Zn3SnO4 (P3m1) by MACE-MPA-0 (machine-learned potential) (remark: without LO-TO splitting) → highest zone-center phonon 543 cm-1